Within rev-vdW-DF2, atomic fluorine on the Si-terminated (011) surface of IrSi (lattice axes b < a < c), precovered with 5.1 F atoms per nm² (slab cell with a surface area of 1.57 nm²) (remark: the surface itself rearranges; the layer rearranges into a higher form than its reference, and a lower one may exist; an adsorbed state may be short-lived) is found to have a minimum adsorbate–surface F–Si distance of 1.60 Å.